First-principles data

formula; system; functional; remark; principal ¹⁷⁷Hf hyperfine value (smallest in size) [MHz]; principal ¹⁷⁷Hf hyperfine value (middle in size) [MHz]; principal ¹⁷⁷Hf hyperfine value (largest in size) [MHz]
monoclinic hafnium dioxide; Ta_i, charge -2, spin 1/2, about C1 symmetry, nucleus: Hf with 7 O at 2.09 to 2.26 Å, 2.86 Å from the atom with the most spin; HSE06; "hardly checked against measurements for such a metal; this charge is never the stable one; the orbital term is left out, and may be large; the isotropic part lacks core polarization"; -11.6; -12.4; -17.9